Calculated properties

* a single Mg adatom on Ge(100)-(2×1), with one H on each dimer atom: transition-state theory on rev-vdW-DF2 with r2SCAN+rVV10's prefactor (remark: the same calculation in r2SCAN+rVV10 missed its lab check on barriers; only a scale, as the barrier is under 3 kT) rate per path of hopping in the easiest direction (250 °C) 2.2e+11 s⁻¹, rate per path of hopping in the easiest direction (400 °C) 4.1e+11 s⁻¹
* a single Mn adatom on bare wurtzite ZnO(10-10): transition-state theory on r2SCAN+rVV10 (remark: this method missed its lab check on barriers; the search for paths was incomplete; the adatom is metastable, as it's lower once it enters or rearranges the surface; only a scale, as the barrier is under 3 kT) rate per path of hopping in the easiest direction (400 °C) 3.7e+11 s⁻¹
* lone Pd adatom on otherwise adsorbate-free α-Al2O3(0001): transition-state theory on rev-vdW-DF2 with r2SCAN+rVV10's prefactor (remark: the same calculation in r2SCAN+rVV10 missed its lab check on barriers) rate per path of hopping in the easiest direction (25 °C) 1.7e+08 s⁻¹, rate per path of hopping in the easiest direction (100 °C) 1.2e+09 s⁻¹, rate per path of hopping in the easiest direction (250 °C) 1.1e+10 s⁻¹, rate per path of hopping in the easiest direction (400 °C) 3.7e+10 s⁻¹
* P_1 on Pt(111): transition-state theory on PBEsol with r2SCAN+rVV10's prefactor (remark: the same calculation in r2SCAN+rVV10 missed its lab check on barriers) rate per path of hopping in the easiest direction (25 °C) 7700 s⁻¹, rate per path of hopping in the easiest direction (100 °C) 480000 s⁻¹, rate per path of hopping in the easiest direction (250 °C) 5.3e+07 s⁻¹, rate per path of hopping in the easiest direction (400 °C) 7.2e+08 s⁻¹
* Re_1 on Rh(100): transition-state theory on r2SCAN+rVV10 (remark: this method missed its lab check on barriers; the adatom is metastable, as it's lower once it enters or rearranges the surface; the program warned about an electronic state) rate per path of hopping in the easiest direction (25 °C) 1.4e-15 s⁻¹, rate per path of hopping in the easiest direction (100 °C) 4.2e-10 s⁻¹, rate per path of hopping in the easiest direction (250 °C) 0.00078 s⁻¹, rate per path of hopping in the easiest direction (400 °C) 2.3 s⁻¹
* a single Fe adatom on Zn(0001): transition-state theory on PBEsol with r2SCAN+rVV10's prefactor (remark: the same calculation in r2SCAN+rVV10 missed its lab check on barriers) rate per path of hopping in the easiest direction (25 °C) 6.6e+09 s⁻¹, rate per path of hopping in the easiest direction (100 °C) 2.2e+10 s⁻¹, rate per path of hopping in the easiest direction (250 °C) 8.9e+10 s⁻¹
* Rh_1 on Ag(100): transition-state theory on PBEsol with r2SCAN+rVV10's prefactor (remark: the same calculation in r2SCAN+rVV10 missed its lab check on barriers) rate per path of hopping in the easiest direction (25 °C) 6.2e-07 s⁻¹, rate per path of hopping in the easiest direction (100 °C) 0.0036 s⁻¹, rate per path of hopping in the easiest direction (250 °C) 69 s⁻¹, rate per path of hopping in the easiest direction (400 °C) 16000 s⁻¹
* Si_1 on Nb(100): transition-state theory on RPBE with r2SCAN+rVV10's prefactor (remark: the same calculation in r2SCAN+rVV10 missed its lab check on barriers) rate per path of hopping in the easiest direction (25 °C) 5.3e-19 s⁻¹, rate per path of hopping in the easiest direction (100 °C) 9.8e-13 s⁻¹, rate per path of hopping in the easiest direction (250 °C) 1.4e-05 s⁻¹, rate per path of hopping in the easiest direction (400 °C) 0.13 s⁻¹
* Ag_1 on Re(0001): transition-state theory on r2SCAN+rVV10 (remark: this method missed its lab check on barriers) rate per path of hopping in the easiest direction (25 °C) 1.5e+10 s⁻¹, rate per path of hopping in the easiest direction (100 °C) 3.8e+10 s⁻¹
* single Ru adatom on one-layer MoTe2: transition-state theory on rev-vdW-DF2 with r2SCAN+rVV10's prefactor (remark: the same calculation in r2SCAN+rVV10 missed its lab check on barriers; the adatom is metastable, as it's lower once it enters or rearranges the surface) rate per path of hopping in the easiest direction (25 °C) 0.00080 s⁻¹, rate per path of hopping in the easiest direction (100 °C) 1.3 s⁻¹, rate per path of hopping in the easiest direction (250 °C) 5600 s⁻¹, rate per path of hopping in the easiest direction (400 °C) 590000 s⁻¹
* Ag_1 on Au(100): transition-state theory on r2SCAN+rVV10 (remark: this method missed its lab check on barriers) rate per path of hopping in the easiest direction (25 °C) 150 s⁻¹, rate per path of hopping in the easiest direction (100 °C) 17000 s⁻¹, rate per path of hopping in the easiest direction (250 °C) 3.8e+06 s⁻¹, rate per path of hopping in the easiest direction (400 °C) 7.7e+07 s⁻¹
* single W adatom on a coherently strained Pt bilayer on a substrate of Ir(111): transition-state theory on r2SCAN+rVV10 (remark: not checked against measurements; the added element's arrangement is assumed; only a scale, as the barrier is under 3 kT) rate per path of hopping in the easiest direction (400 °C) 2.3e+11 s⁻¹